Calculated properties

According to optB88-vdW, GeCl3 (R-3, No. 148) (same cell size and shape as SiCl3) (remark: without LO-TO splitting) has a highest zone-center phonon frequency of 403 cm⁻¹.
According to PBEsol, TiAlO3 (R-3) (remark: without LO-TO splitting) has a highest zone-center phonon frequency of 714 cm⁻¹.
At the PET-OMat-S (machine-learned potential) level, Ca2AgGa (P4/mmm, No. 123) shows a formation energy of -0.4 eV per atom.
According to r2SCAN+D3(BJ), K2Li2SeTe (P4mm, No. 99) (-1.2% strain applied along the [110] axis) has a static dielectric constant of 8.
According to rev-vdW-DF2, CdCl2 (P-3m1, No. 164) (remark: without LO-TO splitting) has a highest zone-center phonon frequency of 220 cm⁻¹.
According to r2SCAN, HfGe2 (Cmcm, No. 63) (+2% strain applied along the [001] axis) has a density of states within about 0.2 eV of the Fermi level of 0.252 states/eV per atom, an energy relative to the unstrained cell of 4.108 meV/atom and a uniaxial stress, positive in tension of 3.658 GPa.
According to mTASK, TiPt2Se4Te2 (P-3m1, No. 164) has a density of states within about 0.2 eV of the Fermi level of 0.234 states/eV per atom, a spin polarisation near the Fermi level of 75.12 % and a largest spin moment on one atom of 0.293 μB.
At the vdW-DF2 level, Al2InGaNSb3 (Amm2, No. 38) shows a formation energy of -0.2 eV per atom.